a single Cu adatom on Al(111) with W in a quarter of its top layer was studied in GGA-PBEsol (remark: the same calculation in r2SCAN+rVV10 missed its lab check on metal adatoms; the adatom is metastable, as it's lower once it enters or rearranges the surface; the added element's arrangement is assumed), where its energy change on adsorbing an isolated atom on the surface (negative if bound) equals -3.306 eV. an isolated Pb adatom on F-passivated Si(111) with one F per top-layer Si atom was studied in GGA-PBEsol (remark: the same calculation in r2SCAN+rVV10 missed its lab check on metal adatoms; the adatom is metastable, as it's lower once it enters or rearranges the surface; an idealized termination), where its energy change on adsorbing an isolated atom on the surface (negative if bound) equals -1.342 eV.